## Co5Ir2Ni in C2/m
MACE-MPA-0 (machine-learned potential) results
G_VRH: 129.6 GPa
VRH Young's modulus: 328.9 GPa
Poisson's ratio (Voigt–Reuss–Hill average): 0.269
longitudinal wave velocity of the polycrystalline aggregate: 5.680 km s⁻¹
transverse elastic wave velocity in the polycrystal: 3.195 km s⁻¹
Debye temperature derived from elastic moduli: 461.5 K

## GeO7SiY2 in Cm, +0.75% (010) biaxial strain
PBE results
V/N: 14.0 Å³ per atom

## boron nitride (BN) in F-43m
r2SCAN+rVV10 results
ΔE relative to P63/mmc: 22.50 meV per atom

## Sr2TiRuO6 in I4/m, +1.6% biaxial strain in the (001) plane, other dimensions held
LAK results
DOS within ~0.2 eV of EF: 0.219 states/eV per atom
degree of spin polarisation around EF: -100 %
highest spin magnetic moment among all atomic sites: 1.492 μ_B

## CMoN2Nb2 in P-6m2
PBEsol results
DOS within ~0.2 eV of EF: 0.308 states/eV per atom

## Cd3In2O8Si in Cm
MACE-MPA-0 (machine-learned potential) results
remark: without LO-TO splitting
highest Γ-point phonon frequency: 775 1/cm

## wurtzite cadmium sulphide in P63mc, +2% (0001) biaxial strain
PBEsol results
remark: doubtful
low-frequency dielectric constant: 10.0
experimental value: unstrained CdS (P63mc): static permittivity = 9.5 (single crystal, surface-wave substrate)

## Cr4V2O13 in Fmmm
r²SCAN results
highest spin magnetic moment among all atomic sites: 2.210 μ_B